At the r2SCAN level, CeIr3 (#194) shows a total magnetic moment per atom of 0.02 Bohr magnetons per atom.